Simulation summary

- C6H5NS4 (P21/c): r²SCAN+rVV10 shifted to the HSE06 gap absorption threshold for vertical transitions at α = 1 μm⁻¹ 3.01 eV, calculated excess of the optical onset over the energy gap 0.04 eV, absorption threshold for vertical transitions at α = 10 μm⁻¹ 3.03 eV, direct-transition absorption coefficient α(589 nm) 0.00 per μm, limiting efficiency of a 0.5-micrometre-thick solar cell based on the direct absorption spectrum 4.4 %
- Sr2Pa(SH)S4 (Cmc21): r²SCAN shifted to the HSE06 gap refractive index na at 589 nm 2.56, refractive index along the b axis at 589 nm 2.59, n (E ∥ c, λ = 589 nm) 2.38
- RhCu4Zn5 (P4/mmm, #123): r2SCAN meta-GGA average Bader volume of Rh 16.3 Å^3, average Bader volume of Cu 12.7 Å^3, average Bader volume of Zn 11.9 Å^3
- Mg2ZrCo (P4mm, #99): r2SCAN meta-GGA total magnetic moment per atom 0.00 μB per atom
- La3CoBi (Pm, #6): r²SCAN+rVV10 total magnetic moment per atom 0.00 μB per atom
- BaMoO3 (C2221, #20): r²SCAN+U logarithmic volume derivative of the magnetic moment 1.67, bulk modulus 96.0 GPa
- RuRhPt (Imm2, #44): r2SCAN meta-GGA Ru 4d PDOS at EF (states/eV/Ru atom) 1.44, Rh 4d PDOS at EF (states/eV/Rh atom) 0.94, Pt 5d PDOS at EF (states/eV/Pt atom) 0.67
- Ba4BiAsI2 (P2/m, #10): r²SCAN+rVV10 DOS effective mass md* of the conduction band 0.86 mₑ, Nc at 300 K 2e+19 cm^-3, energy separation between the two lowest conduction bands 0.00 eV, hole effective mass mp* 1.1 mₑ, mdh* 2.2 mₑ, valence-band effective DOS at 300 K 7.9e+19 cm^-3
- La5Pd2In19 (P4/mmm): r2SCAN meta-GGA number of 5d electrons per lanthanum atom in filled states 2.5, La 5d-band center vs. EF (occupied states) -2.22 eV, number of 4f electrons per lanthanum atom in filled states 0.1, La 4f-band center vs. EF (occupied states) -1.18 eV, number of 4d electrons per palladium atom in filled states 9.3, Pd 4d-band center vs. EF (occupied states) -3.57 eV
- LaRuPF (P4/nmm, #129): r2SCAN meta-GGA volume 17.1 Å³/atom
- La6Sb2Te3S (C2/m): r²SCAN+rVV10 second-order elastic constant C46 -11.5 GPa
- BaCeCuS4 (P21/m, #11): r2SCAN meta-GGA absorption cross section per unit volume of a small sphere in water from 400 to 700 nm 19 μm²/μm³, absorption cross section per unit volume of a small sphere in water from 700 to 1350 nm 7.2 μm²/μm³
- HgZnSe2 (Pmn21): r²SCAN+rVV10 E above hull 33 meV atom⁻¹, E_coh 2.46 eV atom⁻¹, volumetric mass density 6.91 g/cm³, E_form (SOC) -0.514 eV atom⁻¹
- ordered Sr0.5Ca0.5Pd2Sn (P-6m2, #187): r2SCAN meta-GGA (remark: metallic, and in good metals electrons carry most of the heat) K/G 1.71, longitudinal wave velocity 3.50 km s⁻¹, shear sound velocity 2.00 km s⁻¹, mean sound velocity vm 2.23 km s⁻¹, Debye temperature 236 K, minimum lattice thermal conductivity κ_min 0.53 W/(m·K)
- Y2Fe3Si5 (Ibam, #72): r2SCAN meta-GGA average Bader volume of Y 14.0 Å^3, average Bader volume of Fe 13.7 Å^3, average Bader volume of Si 16.2 Å^3
- La3NiIn5 (P-62m, #189): r2SCAN meta-GGA interband ε2 at 0.5 eV 34, interband ε2 at 0.75 eV 31, interband ε2 at 1 eV 40, interband ε2 at 1.25 eV 33, interband ε2 at 1.5 eV 29, interband ε2 at 2 eV 26